Computed values

DFT-r2SCAN predicts that La on Au's site in AuAl2 (space group Fm-3m) has a La Bader charge of 1.39 e, a local magnetic moment on La of 0 μB, a relaxation volume ΔV$_{rel}$ of 10.8 Å³, a d$_{min}$(La-Au) of 3.01 Å and a d$_{min}$(La-Al) of 3.14 Å.
PBEsol ΔSCF on r²SCAN+rVV10 geometries gives a Cl atom (in Cl2HO3Si; bonded to Si; one of 2 alike) of the adsorbed product of the step O-SiHCl2* + O3 → O-SiCl2(OOOH)* (earlier: SiHCl3 binds at O-H and loses Cl as HCl) on α-cristobalite SiO$_2$(101) surface with 4.9 single silanol groups per nm² (adsorbed at a surface density of 0.61 × 10¹⁴ per cm²) (remark: its lab check passed, but had no case like this; the product may have lower forms) a Cl 2p3/2 BE (vs. E$_{vac}$ of the adsorbate-free surface, one-point calibration to experiment) of 206.01 eV.
DFT-PBEsol gives the band of the rock of NH2 bonded to Si (the 2nd highest in wavenumber of 3 such; one mode per cell) at the reacting site before the step N-H* + N-Hf(NH2)3* → (N)2Hf(NH2)2* + NH3 (earlier: HfCl4 binds at N-H and loses Cl as HCl, then NH3 replaces the grafted group's Cl with NH2, releasing HCl (three times)) on β-Si3N4(0001) with 6.0 NH2 and 6.0 NH per nm² (1.5 nm² cell) (remark: not checked against measurements) a per-cell infrared absorption intensity for light polarized normal to the surface of 1.8 km/mol.
r²SCAN+rVV10 gives the reaction WF6 → WF5* + F* (dissociative adsorption) on InAs(110) clean surface (surface supercell of 1.57 nm²) a bond distance of the new W-As bond in the product state of 2.49 Å and a bond distance of the new F-In bond in the product state of 1.98 Å.
PBEsol (partly with r²SCAN force constants) + T-matrix and Boltzmann transport gives K substituting for Si in 4H-SiC (space group P6$_3$mc, No. 186) (4H, Si(k) site, q = +1, 2 unpaired electrons, phonon scattering by free carriers neglected, 1e20 defects/cm³, T = 300 K, relaxation-time approximation) (remark: the same calculation in r2SCAN missed its lab check on dopants that give free carriers; the defect's scattering is probably a little low; leaves out scattering by the defect's spin or reorientation; from a small supercell, whose images affect the defect strongly) an upper cutoff frequency for 50% of the cumulative phonon thermal conductivity of 2.6 THz and a phonon mean free path (MFP) at which cumulative κ reaches 50% of the total of 600 nm.
DFT (LDA) predicts that Sr$_5$Ti$_4$O$_{13}$ in the Ruddlesden-Popper structure with 1 substitutional Ca on the Sr sublattice per 2-formula-unit cell (stress-free, space group P1, the ideal Ruddlesden-Popper cell's axes a ≤ b, single domain at 0 K and fixed strain) (remark: the same calculation in r2SCAN+rVV10 missed its lab check; the cell is polar, so this may be a frozen ferroelectric's response) has an a-axis relative permittivity between −1 and +1 MV/cm of 145, a P$_{ind}$ at 1 MV/cm along the less polarizable of +a and −a of 12.42 μC cm⁻², an energy-storage density W at E = 1 MV/cm (E ∥ a, stiffer sense) of 5.10 J/cm³, a polarization change ΔP along a under 1 MV/cm applied in the dielectrically softer sense of 13.08 μC cm⁻² and an energy storage density at 1 MV/cm along the a axis, in the softer sense of 5.40 J/cm³.
HSE06 on r²SCAN geometries predicts that an O atom (bonded to 3 Ga; 2.71 Å from the defect) at interstitial H (charge -1; as H on metal; nearest metals Zn at 1.7 Å, Zn at 1.7 Å, Ga at 3.1 Å, Ga at 3.2 Å and Ga at 3.4 Å) in amorphous gallium-zinc oxide (1:1 Ga:Zn) (remark: such values missed their lab check; a learned potential made the glass; usually not the lowest form at this charge) has a ¹⁷O quadrupolar coupling constant C_Q of 5.25 MHz.
RPBE at r²SCAN's lattice predicts that the complex formed by N substituting for O and Na substituting for Zn in wurtzite ZnO (space group P6$_3$mc, No. 186) (charge +4, C1 symmetry, local vibrational mode: the highest of 5 found about its light atoms, mainly a stretch of O-N) (remark: its lab check passed, but had no case like this; further local modes may be missing) has a harmonic vibrational wavenumber of 1311 1/cm.
ωB97M-V//ωB97X-D3(BJ) gives gaseous WCl5(NHtBu) (name: (tert-butylamido)pentachlorotungsten) (remark: not checked against measurements) a vertical ionisation energy (VIE) of 9.81 eV.
LAK ΔSCF on r²SCAN geometries predicts that a W atom (bonded to 1 O at 2.04 Å and 10 W at 2.71 to 3.18 Å; bonded to the added O; 4.4 Å into the electrode from the electrode's other outer plane) at interstitial O (3.5 Å into the electrode from the electrode's outer plane) in a stack of W(110)/m-HfO$_2$(010)/W(110) stack with 5.6 extra O atoms per nm² (remark: atoms' shifts narrowly missed their lab check; one small model of the interface) has a W 4f7/2 BE (vs. E$_F$, calibrated to one measured line) of 31.40 eV and a W 4f binding energy shift with respect to the average peak position within the electrode without the defect of 0.24 eV.
r²SCAN+rVV10 predicts that the etch step (*Ge)(*Si)(*SiH)Ge(OH) + H2O(g) + H2O(g) → (*Ge)(*SiH)Ge(OH)2 + *SiH + H2O(g) (H2O breaking the Ge-Si back bond, with a second H2O as the proton's relay) on H-terminated Si$_{0.5}$Ge$_{0.5}$(100)-(2×1) with one H per dimer atom (initial Ge coordination: O 1.81, Si 2.40, Si 2.48, Ge 2.45 Å, 2.40 Å bond broken, cell area 1.22 nm²) (remark: one random arrangement of the alloy) has an out-of-plane dipole change per cell at the transition state (relative to the surface before reaction, positive outwards) of 0.19 e Å, a Hirshfeld partial charge on the reacting silicon in the transition state of -0.06 e, a Hirshfeld partial charge on the reacting germanium in the transition state of 0.28 e and a change in outward dipole moment per cell after the reaction step and removal of any gaseous product, relative to the surface before the step of -0.06 e Å.
DFT-r2SCAN gives an O atom (bonded to 2 Ga and 1 Zn; 2.90 Å from the defect) at an O vacancy (charge 0; the missing O was bonded to 2 Ga and 1 Zn; nearest metals Ga at 1.3 Å, Ga at 1.5 Å, Zn at 3.1 Å, Ga at 3.9 Å and In at 3.9 Å) in amorphous InGaZnO4 of low density (5.24 g/cm³) (remark: such values missed their lab check; a learned potential made the glass) a ¹⁷O quadrupolar coupling constant C_Q of 4.07 MHz and an EFG asymmetry parameter η of 0.80.
PBEsol on HSE06 geometries gives F on O's site next to Mg on Ti's site in rutile TiO2 (space group P42/mnm) (charge 0, spin 1/2, about C1 symmetry, nucleus: O with 3 Ti at 1.92 to 2.05 Å, 2.77 Å from the atom with the most spin, mean of 2 alike) (remark: this charge is never the stable one) a ¹⁷O A$_{iso}$ of -2.33 MHz, a ¹⁷O dipolar hyperfine coupling T (A∥ = a$_{iso}$ + 2T) of -5.04 MHz, a ¹⁷O quadrupolar coupling constant C$_Q$ of 1.08 MHz and an integrated spin magnetization in the atom's Voronoi volume of 0.031 electrons.
ωB97M-V//ωB97X-D3(BJ) predicts that the RC of the gas-phase abstraction step Cl + Al(N(CH$_3$)$_2$)3 → HCl + Al(CH$_3$NCH$_2$)(N(CH$_3$)$_2$)2 (doublet state) (remark: not checked against measurements) has a H(298 K) − ΣH(free reactants, 298 K) of -257.8 kJ mol⁻¹.
DD-r²SCAN gives the complex formed by Mg substituting for Ga and a vacant Ga site in wurtzite GaN (spin magnetic moments of 0 and 1 μB in charge states 0 and -1, respectively, metastable in charge state -1) a trap level E$_t$ − E$_v$ (0/-1) of 2.02 eV and a trap depth E$_c$ − E$_t$ (0/-1) of 1.67 eV.
r²SCAN on HSE06 geometries predicts that Co substituting for Al in α-Al$_2$O$_3$ (charge +1, spin 1/2, about C3 symmetry, nucleus: O with 4 Al at 1.84 to 1.98 Å, 3.52 Å from the atom with the most spin, mean of 3 alike) has a ¹⁷O quadrupolar coupling constant C$_Q$ of 2.26 MHz and an integrated spin magnetization in the atom's Voronoi volume of 0.004 electrons.
DFT-r2SCAN predicts that Cd on Ga's site next to Mg on Ga's site in zinc-blende GaP (space group F-43m) (in its lowest form at each charge) (remark: not checked against measurements) has a relaxation volume ΔV$_{rel}$ of the 0 charge state of 16.0 Å³, a lower bound over defect orientations of the formation energy change per unit tensile biaxial strain in the (001) plane, defect charge 0 of -132 meV/%, a maximum dE_f/dε over defect orientations for biaxial tensile strain in the (001) plane, charge state 0 of -38 meV/%, a strain derivative of the defect formation energy for uniaxial stress along [110] (tensile strain positive), charge state 0, minimum over defect orientations of -94 meV/% and a maximum ∂E$_{form}$/∂ε over orientations, uniaxial tension along [110] with lateral relaxation, charge state 0 of 57 meV/%.
r²SCAN+rVV10//rev-vdW-DF2 gives the CH$_3$CH$_2$CH$_3$* → CH$_3$CH$_2$CH$_2$* + H* step on the (101) face of Al/Cu-terminated θ-CuAl$_2$ (remark: not checked against measurements) a reaction energy with each species adsorbed separately of -0.05 eV.
LAK on r²SCAN geometries gives a Ga atom (bonded to 5 O; 3.70 Å from the defect) at an O vacancy holding one H (charge +1; as H on metal; the missing O was bonded to 3 Ga; nearest metals Ga at 1.9 Å, Ga at 2.1 Å, Ga at 2.4 Å, Ga at 3.4 Å and Ga at 3.6 Å) in amorphous indium-gallium oxide (1:5 In:Ga) (remark: such values missed their lab check; a learned potential made the glass; includes a lasting rearrangement of the glass) a C_Q(⁷¹Ga) of -12.5 MHz.
DFT-HSE06 predicts that S on O's site next to a vacancy of O in β-Ga2O3 (space group C2/m) (on the O site with 3 Ga neighbours at a mean 1.91 Å and the O site with 3 Ga neighbours at a mean 1.91 Å, net spin 1 μB at charge +1 and 0 μB at charge 0, in a metastable form at charge 0) (remark: one charge is never the lowest (negative U); the host also self-traps holes; such barriers missed their lab check, and real ones can be far lower) has a hole capture barrier E$_b$ (classical, CCD, initial charge state q = 0) of 0.47 eV and a ΔE$_b$ for h⁺ capture (Marcus), initial charge state 0 of 0.41 eV.
DFT (LDA) predicts that P42/nmc-phase Hf$_{0.75}$Zr$_{0.25}$O$_2$ whose cation sites are 3.12% Sr and whose O sites are 1.56% vacant, the vacancies compensating the dopant (fully relaxed Hf$_{23}$Zr$_8$SrO$_{63}$ supercell, one special quasi-random structure) (remark: the same calculation in r2SCAN+rVV10 missed its lab check; the tetragonal cell is distorted, and is tetragonal only on average) has a ΔE vs. Pca2_1 of 21.9 meV per formula unit.
DD-RSH-CAM predicts that Si substituting for O in tetragonal BaTiO$_3$ (site 1b, first coordination shell 2 × Ti, average site–Ti distance 2.05 Å) (remark: the perfect host is probably unstable at 0 K; this charge state isn't settled) has a shortest Si–O bond length, q = +6 of 1.61 Å and an off-centre displacement of the Si atom at charge +6 of 1.66 Å.
rev-vdW-DF2 gives the reaction Ru(acac)2(CO)2* → Ru(acac)(CO)2* + acac* on Ru(10-15) precovered with 1.2 acac per nm² (1.69 nm² cell, acac: acetylacetonate) (remark: this method missed its lab check on clean surfaces' barriers; the clean surface was searched harder than the layer; DFT didn't follow the whole path; it binds differently on the clean surface; the clean surface's value is doubtful) a change in transition-state energy from the clean surface, with both energies relative to the gas of 1.01 eV.
TASK on r²SCAN geometries predicts that BAs (F-43m) with O on 1.56% of the As sites (5.7×10²⁰ cm⁻³) (periodic array of neutral dopants, at the undoped r2SCAN lattice, site symmetry mm2, no spin-orbit coupling) (remark: not checked against measurements; another form is close in energy, and other methods may prefer it) has a percentage contribution of oxygen to the conduction band minimum (CBM) of 0.9 % and a difference in conduction band edge energy between spin channels (minority minus majority) of -0.176 eV.